r2SCAN+rVV10 gives the reaction O-[C3H9Si]* + HfCl4 → O-HfCl3* + [C3H9Si]Cl at a full inhibitor layer of (dimethylamino)trimethylsilane (bound by SiMe3(NMe2) + H* → SiC3H9* + C2H7N; 2.8 per nm²), less one molecule per cell, on OH-terminated wz-CoO(0001), 5.7 bridge-bonded OH per nm², a model for cobalt's native oxide (supercell area of 1.40 nm²) (remark: not checked against measurements; a higher saddle may lie on the way; from a constrained structure, not a true saddle) a transition-state energy relative to the separated reactants of -0.96 eV and a reaction barrier from the adsorbed state of 2.35 eV.
transition-state theory on HSE06-D3(BJ)//r2SCAN+rVV10 predicts that GaCl3 adsorbed on a full inhibitor layer of aniline (bound by aniline + OH* → C6H6N* + H2O; 4.2 per nm²) on amorphous HfO2 with 6.7×10¹⁴ OH/cm² (supercell area of 1.19 nm²) (remark: not checked against measurements; one patch of a glass that a learned potential made; with estimated vibrations) has an Arrhenius activation energy of molecular desorption at 250 °C of 1.08 eV, a log10(k_des/s⁻¹) for molecular desorption at 150 °C of 5.3, a log10(k_des/s⁻¹) for molecular desorption at 250 °C of 7.8 and a log10(k_des/s⁻¹) for molecular desorption at 350 °C of 9.4.
transition-state theory on r2SCAN+rVV10 predicts that the reaction Mo(CO)6 → MoC6O6(NH2)* (in which the surface's Si-N bond parts, with what it took from the surface in brackets) on Si(100)-(2×1):NH2,H (one pair per dimer, NH2 confined to one side of the dimer row) (supercell area 1.18 nm², p_gas = 10 Pa) (remark: this method missed its lab check on sticking probabilities; with estimated vibrations) has a log10 of the prefactor of the reaction from the adsorbed state in s⁻¹ at 250 °C of 10.5 and a log10 k_fwd (k_fwd in s⁻¹, adsorbed reactant) at 250 °C of -0.7.
HSE06-D3(BJ)//r2SCAN+rVV10 predicts that the reaction O-H* + Ru(EtCp)2 → O-Ru(EtCp)* + EtCpH (Ru(EtCp)2 = bis(ethylcyclopentadienyl)ruthenium) on hydroxylated rutile SnO2(110), with 4.7 terminal OH and 4.7 bridging OH per nm² (1.29 nm² cell) (remark: r2SCAN+rVV10 missed its lab check on barriers; sensitive to the slab's thickness) has a transition-state energy relative to the separated reactants of 1.58 eV.
ωB97M-V//r2SCAN+rVV10 gives the reaction O-H* + Hf(NMe2)4 → O-Hf(NMe2)3* + HNMe2 (Hf(NMe2)4 = tetrakis(dimethylamido)hafnium) at a full inhibitor layer of (dimethylamino)dimethyl(octyl)silane (bound by SiMe2(nOct)(NMe2) + H* → SiC10H23* + C2H7N; 2.8 per nm²) on amorphous SiO2 with 4.1×10¹⁴ OH/cm² (supercell area of 1.45 nm²) (remark: not checked against measurements; one patch of a glass that a learned potential made; the slab has a lower form) an adsorbed-product state energy with respect to the isolated reactants of 1.15 eV.
optB88-vdW//r2SCAN+rVV10 predicts that the reaction Hf(NMe2)4 → Hf(NMe2)3* + NMe2* (Hf(NMe2)4 = tetrakis(dimethylamido)hafnium) at a full inhibitor layer of butanoic acid (bound by nPrCOOH → C4H7O2* + ½ H2; 6.1 per nm²) on clean Cu(111) surface (supercell area of 1.48 nm²) (remark: not checked against measurements; a lower path may exist; a structure isn't fully relaxed; from a constrained structure, not a true saddle; the inhibitors move aside, over an unknown barrier) has a transition-state energy relative to the separated reactants of 5.40 eV and a reaction barrier from the adsorbed state of 6.18 eV.
transition-state theory on rev-vdW-DF2//r2SCAN+rVV10 predicts that the reaction Mo(CO)6 → Mo(CO)5* + CO* at a full inhibitor layer of 2,2,6,6-tetramethyl-3,5-heptanedione (enol) (bound by Hthd → C11H19O2* + ½ H2; 1.3 per nm²) on clean Mo(110) surface (supercell area 1.54 nm², p_gas = 10 Pa) (remark: not checked against measurements; from a constrained structure, not a true saddle; the rate leaves out the wait in a deeper state, so may be far too fast; the top may be a constrained point on the way into the layer; with estimated vibrations) has a log10 of the reverse rate constant in s⁻¹ at 250 °C of -24.6 and a log10 of the reaction probability at 250 °C of -4.9.
transition-state theory on rev-vdW-DF2//r2SCAN+rVV10 predicts that the reaction W(CO)6 → W(CO)5* + CO* at a full inhibitor layer of butanethiol (bound by BuSH → C4H9S* + ½ H2; 6.1 per nm²) on clean W(110) surface (supercell area 1.48 nm², p_gas = 10 Pa) (remark: not checked against measurements; from a constrained structure, not a true saddle; other bonds change too; the final products' energy is unknown; the inhibitors move aside, over an unknown barrier; the top may be a constrained point on the way into the layer; with estimated vibrations) has a log10 of the site-normalized net reaction rate in s⁻¹ at 150 °C, with competing channels neglected of -69.9, a log10 of the site-normalized net reaction rate in s⁻¹ at 250 °C, with competing channels neglected of -57.3 and a log10 of the site-normalized net reaction rate in s⁻¹ at 350 °C, with competing channels neglected of -48.6.
r2SCAN+rVV10 gives MoF6 adsorbed on hydroxylated hexagonal La2O3(0001), with 10.0 OH per nm² (1.20 nm² cell) (remark: not checked against measurements; includes a surface proton's move; the slab has a lower form; the surface has many forms, and lower ones may exist) an E_ads of the molecule (negative = bound) of -3.59 eV.
transition-state theory on HSE06-D3(BJ)//r2SCAN+rVV10 gives MoCl5 adsorbed on a full inhibitor layer of benzoic acid (bound by PhCOOH + OH* → C7H5O2* + H2O; 4.5 per nm²) on amorphous Al2O3 with 7.2×10¹⁴ OH/cm² (supercell area 1.11 nm², p_gas = 10 Pa) (remark: not checked against measurements; its electronic state is in doubt; one patch of a glass that a learned potential made; the slab has a lower form; with estimated vibrations) a base-10 logarithm of the equilibrium fractional coverage of the intact adsorbate at 400 °C, without reactions of -9.8.
optB88-vdW//r2SCAN+rVV10 predicts that the reaction Hf(NEtMe)4 → Hf(NEtMe)3* + NEtMe* (with further changes of bonds; Hf(NEtMe)4 = tetrakis(ethylmethylamido)hafnium) on hydroxylated wurtzite ZnO(0001), with 5.6 bridging OH per nm² (1.08 nm² cell) (remark: not checked against measurements; other bonds change too; the polar slab has an unscreened field) has a ΔE_r for forming the adsorbed products from the non-interacting reactants, with the surface annealed of -3.79 eV.
r2SCAN+rVV10 predicts that dicobalt hexacarbonyl tert-butylacetylene adsorbed on a full inhibitor layer of (dimethylamino)trimethylsilane (bound by SiMe3(NMe2) → SiC5H14N* + ½ H2; 1.9 per nm²) on bare Ru(0001) (1.57 nm² cell) (remark: it binds more strongly between the inhibitors) has a d(O_mol···H_inh), shortest of 2.61 Å, a Δz of the precursor's Co from the undisturbed layer's top heavy atom, positive above it of 3.2 Å and a Bader net charge of the adsorbate of -0.26 e.